Task: estimate the ωB97X-D3(BJ) result for gaseous TiF3(NH2)⁻ (doublet, anion of: amidotrifluorotitanium).
Answer: largest ∠F–Ti–N 109 °